DFT results

Crystal  Space group  System  Method  Remark  Result
interstitial Sn in amorphous Ta$_{3}$N$_{5}$  -  charge state q = +4, lowest-energy site per supercell, averaged over supercells  r²SCAN  a learned potential made the glass  Bader partial charge of tin 2.19 e; net magnetic moment (spin) 0.0 Bohr magnetons
the reaction Al(CH3)2Cl* → Al(CH3)2* + Cl* on Al/Ni-terminated NiAl(110) precovered with 7.5 Cl per nm²  -  0.94 nm² cell  harmonic transition-state theory on r2SCAN+rVV10//rev-vdW-DF2  the same calculation in rev-vdW-DF2 missed its lab check on clean surfaces' barriers; the layer rearranges into a higher form than its reference, and a lower one may exist; an adsorbed state may be short-lived; no saddle was found on the path; may be too fast, as any rise to the separated fragments isn't counted  log10(k$_{f}$/s⁻¹) at 200 °C 3.7; log10(k$_{f}$/s⁻¹) at 300 °C 5.4; log10(k$_{f}$/s⁻¹) at 400 °C 6.7
reaction NiCp(NO)* → Ni(Cp)* + NO* on Si-terminated NiSi2(111) precovered with 5.2 CH3 per nm²  -  lateral cell area: 1.15 nm²  rev-vdW-DF2  this method missed its lab check on clean surfaces' barriers; it binds differently on the clean surface  transition-state energy relative to that on the clean surface, both referenced to the gas phase 0.64 eV
cubic Y2O3  Ia-3  Al on Y's site next to Hf on Y's site, charge 0, spin 1/2, on the Y site with 6 O at a mean 2.28 Å and the Y site with 6 O at a mean 2.28 Å, about C1 symmetry, nucleus: O with 4 Y at 2.23 to 2.31 Å, 4.09 Å from the atom with the most spin  DD-PBE0 on HSE06 geometries  the sign means little, as η is near 1  ¹⁷O NQCC -0.91 MHz
wurtzite AlN  P63mc  Ca on Al's site next to a vacancy of Al, net spin 2 μB at charge -2 and 1 μB at charge -3, in a metastable form at charge -2  DD-r2SCAN  the pair isn't bound at some charges  configuration-coordinate difference ΔQ between the q = -2 and q = -3 equilibrium geometries 1.30 amu^½ Å; maximum atomic displacement between charge states -2 and -3 0.12 angstrom
bare (0001)-oriented β-Si$_{3}$N$_{4}$ surface  -  surface Si atom (bonded to 3 N, and to I of the adsorbate; 0.2 Å below the adsorbate-free surface's top heavy atom) beside reacted SiH2I2 (split into H2ISi (on N and Si) and I (on Si)), adsorbate coverage of 0.67 per nm²  r2SCAN+rVV10  the surface is metastable, as it has a lower form; other products may be lower  distance from Si to its nearest bonded N neighbour 1.73 angstrom; length of the longest silicon–nitrogen bond 1.78 angstrom; Si(surface)-I(adsorbate) bond distance 2.44 angstrom
triclinic Ge4 S1 Se3  P$\bar{1}$  cobalt at the germanium position, at the 2i position of the ordered alloy, a site surrounded by 1 S and 2 Se atoms at 2.53 Å on average  r2SCAN+rVV10  -  distance between Co and its nearest neighbor S in the 0 charge state 2.29 angstrom; Δr(Co) from the lattice site, q = 0 0.72 angstrom; distance between Co and its nearest neighbor S in the -1 charge state 2.44 angstrom; Δr(Co) from the lattice site, q = -1 0.85 angstrom
Ta(CH$_{3}$)$_{3}$Cl$_{2}$(a) → Ta(CH$_{3}$)$_{2}$Cl$_{2}$(a) + CH$_{3}$(a) on Si-terminated TaSi$_{2}$(10$\bar{1}$2) with 6.5 adsorbed CH$_{3}$ per nm²  -  lateral cell area: 1.53 nm²  harmonic transition-state theory on RPBE//rev-vdW-DF2  the surface itself rearranges; the layer rearranges into a higher form than its reference, and a lower one may exist; may be too fast, as any rise to the separated fragments isn't counted; the reactant is unbound in this method, so this means little  log10(k$_{f}$/s⁻¹) at 200 °C -31.0; log10(k$_{f}$/s⁻¹) at 300 °C -24.2; log10(k$_{f}$/s⁻¹) at 400 °C -19.4
aqueous conversion of [Te(C2H3O2)(OH)3(H2O)] (distorted square pyramidal, singlet, ligand bound by 1 carboxyl O) to [Te(C2H3O2)(OH)3] (seesaw, singlet, ligand bound by 1 carboxyl O)  -  balanced by liquid water; ligand, in any protonation state: acetate  ωB97M-V/SMD//B3LYP-D4 with no outer waters  not checked against measurements  ΔG°(25 °C) -6.2 kJ mol⁻¹
rutile (titanium dioxide)  -  copper at the titanium position, M$_{tot}$ = 1 μ_B at q = -2, M$_{tot}$ = 0 μ_B at q = -3  r²SCAN  depends on the cell's size; such energies were too low in their lab check  vertical photoionization energy for electron emission from charge state -3 1.09 eV
m-hafnia  -  complex formed by scandium at the hafnium position and aluminum at the hafnium position, charge -1, spin 1/2, about C1 symmetry, nucleus: Sc with 7 O at 2.04 to 2.76 Å, part of the defect, 2.76 Å from the atom with the most spin  HSE06  transition-metal guests' couplings missed their lab check; this charge is never the stable one  ⁴⁵Sc isotropic hfc constant 2.48 MHz; b(⁴⁵Sc) (where A$_{∥}$ = a + 2b) 2.04 MHz
bixbyite In2O3  Ia-3  interstitial vanadium (V, which isn't a vacancy), in the lowest form on its migration path  DD-r2SCAN  the supercell may bias an open shell's anisotropy; not checked against measurements  minimum principal component of the elastic dipole tensor, charge state +3, Fermi level at the valence band maximum (positive for expansion) 9.1 eV; elastic dipole P$_{mid}$ (intermediate eigenvalue, positive for outward expansion of the crystal), charge +3, E$_{F}$ = VBM 11.3 eV; largest elastic dipole eigenvalue at charge +3, Fermi energy at the valence-band maximum (positive if the lattice expands) 17.0 eV
cubic niobium nitride  Fm$\bar{3}$m  isotropic in-plane tensile strain, (111) orientation, out-of-plane lattice spacing optimized  r²SCAN  in r2SCAN the structure is unstable, or nearly so, even before it's strained  elastic strain energy per atom under a biaxial strain of 12% 322.7 meV per atom; elastic strain energy per atom under a biaxial strain of 12.9% 364.4 meV per atom; elastic strain energy per atom under a biaxial strain of 14% 412.7 meV per atom; elastic strain energy per atom under a biaxial strain of 16% 486.4 meV per atom
Ga-Zn-O in the amorphous phase (Ga:Zn at. ratio 2:1)  -  Ga atom (bonded to 4 O; 3.60 Å from the defect) at an O vacancy with one H 3.0 Å away (charge -1; as H on metal; the missing O was bonded to 2 Ga and 2 Zn; the metals nearest to the vacant site are Ga at 1.1 Å, Ga at 1.7 Å, Zn at 2.5 Å, Ga at 3.2 Å and Zn at 3.4 Å)  HSE06 on r2SCAN geometries  such values missed their lab check; a learned potential made the glass; metals trap two of the electrons; includes a lasting rearrangement of the glass  ⁷¹Ga quadrupole coupling C_Q (eQV_zz/h) 21.8 MHz
Ga/P co-doped tetragonal Hf$_{0.5}$Zr$_{0.5}$O$_{2}$ (P42/nmc) with 6.25% Ga and 6.25% P on the cation sites  -  fully relaxed Hf$_{14}$Zr$_{14}$Ga$_{2}$P$_{2}$O$_{64}$ supercell, one special quasi-random structure  HSE06  not checked against measurements; the tetragonal cell is distorted, and is tetragonal only on average  computed band gap (counting any defect levels) 5.8 eV
pristine platinum (111) substrate  -  Si atom (in Cl2Si; bonded to 2 Cl, and to 3 Pt of the surface) of reacted Si2Cl6 (split into Cl3Si (on Pt), Cl2Si (on Pt) and Cl (on Pt)), adsorbate coverage of 0.94 per nm²  r2SCAN ΔSCF on r2SCAN+rVV10 geometries  its lab check passed, but had no case like this; other products may be lower  Si 2p3/2 binding energy (referenced to the Fermi level, calibrated to one measured line) 100.72 eV